DFT results

ZnInGaO4 (IGZO) in R3m, Pt_In defect, ordered model, charge +1, no free-carrier scattering, 1e20 defects/cm³
functional: HSE06 (partly with r2SCAN force constants) + T-matrix and Boltzmann transport
remark: the same calculation in r2SCAN missed its lab check on dopants that give free carriers; the defect's scattering is probably a little low; the real, disordered material conducts heat much less well
lattice thermal conductivity at 300 K (along c): 16.5 W/(m K)

AlSb (aluminium antimonide) in F-43m, O_Sb defect, charge +1, O relaxed off the site, no free-carrier scattering, 1e20 defects/cm³
functional: r2SCAN + T-matrix and Boltzmann transport
remark: this method missed its lab check on dopants that give free carriers; the defect's scattering is probably a little low
lattice thermal conductivity at 300 K (free paths limited by boundaries to 20 nm): 3.30 W/(m K)
lattice thermal conductivity at 300 K (free paths limited by boundaries to 100 nm): 5.40 W/(m K)
lattice thermal conductivity at 300 K (free paths limited by boundaries to 1000 nm): 8.43 W/(m K)

wurtzite GaN in P63mc, W on Ga's site, charge +1, 2 unpaired electrons, no free-carrier scattering, 1e20 defects/cm³, averaged over directions
functional: HSE06 (partly with r2SCAN force constants) + T-matrix and Boltzmann transport
remark: the same calculation in r2SCAN missed its lab check on dopants that give free carriers; leaves out scattering by the defect's spin or reorientation; from a small supercell, whose images affect the defect strongly
lattice thermal conductivity at 300 K (with only the defect's mass change): 116 W/(m K)

4H-carborundum, La_C defect, 4H polytype, hexagonal (h) C site, charge +3, La relaxed off the site, no free-carrier scattering, 1e20 defects/cm³, averaged over directions
functional: PBEsol (partly with r2SCAN force constants) + T-matrix and Boltzmann transport
remark: the same calculation in r2SCAN missed its lab check on dopants that give free carriers; from a small supercell, whose images affect the defect strongly
lattice thermal conductivity at 300 K (with only the defect's mass change): 140 W/(m K)